r2SCAN meta-GGA run on neptunium hydride (NpH2) [#225] (remark: not the ground state; doubtful: the cells may be in different spin or electronic states, so their differences needn't come from the stated change) finished: mean density of states in a window of roughly ±0.4 eV centred on EF = 0.946 states/eV per atom, spin polarization near the Fermi level = 64.08 %, maximum local spin moment = 3.024 μB
r2SCAN meta-GGA run on La4GeBiTe2 [#10], molybdenum-for-bismuth substitution, 1-in-4 replacement finished: mean density of states in a window of roughly ±0.4 eV centred on EF = 0.209 states/eV per atom
r²SCAN+D3(BJ)-ATM run on zirconium indium nitride (Zr3InN2) [#194], neutral zirconium antisite on the indium site, cell size N_atoms = 36 finished: mean density of states in a window of roughly ±0.4 eV centred on EF = 0.438 states/eV per atom
HSEsol run on Nb6CP2 [#12] finished: mean density of states in a window of roughly ±0.4 eV centred on EF = 0.353 states/eV per atom
HSE06 hybrid DFT run on Ag4Pd2InSb [Immm] finished: mean density of states in a window of roughly ±0.4 eV centred on EF = 0.324 states/eV per atom
DFT (PBEsol) run on Mg2Ni3As [P63/mmc], Ag substituting for Mg, 1 in 12 finished: mean density of states in a window of roughly ±0.4 eV centred on EF = 0.527 states/eV per atom
r²SCAN-L run on intermetallic Ca2Pt3PdAl4 [#115], iridium-for-platinum substitution (4-fold site), 1-in-12 replacement finished: mean density of states in a window of roughly ±0.4 eV centred on EF = 0.490 states/eV per atom
DFT (PBEsol) run on yttrium iron gallium carbide (YFe2Ga2C) [#123] finished: mean density of states in a window of roughly ±0.4 eV centred on EF = 0.660 states/eV per atom
EV93 run on La2Rh2Pd4B [P4/mmm] finished: mean density of states in a window of roughly ±0.4 eV centred on EF = 0.213 states/eV per atom
DFT (PBEsol) run on cobalt iridium silicide (CoIrSi4) [#123], neutral vacancy on the iridium sublattice, cell size N_atoms = 24 finished: mean density of states in a window of roughly ±0.4 eV centred on EF = 0.335 states/eV per atom
optB86b-vdW run on intermetallic Mg6ZnIn2 [#189] finished: mean density of states in a window of roughly ±0.4 eV centred on EF = 0.397 states/eV per atom
DFT (PBEsol) run on Ba4N2F [#166], oxygen-for-nitrogen substitution, 1-in-8 replacement finished: mean density of states in a window of roughly ±0.4 eV centred on EF = 0.325 states/eV per atom
r²SCAN+SOC run on Ti6IrGe2 [P-62m], neutral Ge vacancy, 27-atom cell finished: mean density of states in a window of roughly ±0.4 eV centred on EF = 1.088 states/eV per atom
WC run on calcium palladium gold silicide (Ca2Pd3AuSi4) [#115], cadmium-for-gold substitution, 1-in-4 replacement finished: mean density of states in a window of roughly ±0.4 eV centred on EF = 0.453 states/eV per atom
r2SCAN meta-GGA run on intermetallic AgAl [#12], neutral interstitial oxygen atom, cell size N_atoms = 24 finished: mean density of states in a window of roughly ±0.4 eV centred on EF = 0.244 states/eV per atom
vdW-DF-C09 run on lanthanum aluminum indium oxide (La4AlIn3O4) [#107] finished: mean density of states in a window of roughly ±0.4 eV centred on EF = 0.440 states/eV per atom
r2SCAN meta-GGA run on WPO4F [C2/c], neutral F vacancy, 28-atom cell finished: mean density of states in a window of roughly ±0.4 eV centred on EF = 0.476 states/eV per atom
r²SCAN+SOC run on A15 AuV3, arsenic-for-gold substitution, 1-in-8 replacement finished: mean density of states in a window of roughly ±0.4 eV centred on EF = 1.196 states/eV per atom
r2SCAN meta-GGA run on In5GeSe3S [Cm] finished: mean density of states in a window of roughly ±0.4 eV centred on EF = 0.252 states/eV per atom
HSE06 hybrid DFT run on intermetallic Pd4CuAl3 [#123], neutral palladium antisite on the aluminum site (14-fold site), cell size N_atoms = 32 finished: mean density of states in a window of roughly ±0.4 eV centred on EF = 0.267 states/eV per atom
HSE06 hybrid DFT run on Hf6CuGa2 [P-62m], Si substituting for Ga, 1 in 6 finished: mean density of states in a window of roughly ±0.4 eV centred on EF = 0.606 states/eV per atom
DFT (PBEsol) run on Pt2NiGa [P4/mmm], Zn substituting for Pt, 1 in 16 finished: mean density of states in a window of roughly ±0.4 eV centred on EF = 0.763 states/eV per atom
HSE06 hybrid DFT run on MgZrPdCu [F-43m], neutral Pd-on-Mg antisite, 32-atom cell finished: mean density of states in a window of roughly ±0.4 eV centred on EF = 0.588 states/eV per atom
MVS run on intermetallic V2Pd [#129] finished: mean density of states in a window of roughly ±0.4 eV centred on EF = 0.890 states/eV per atom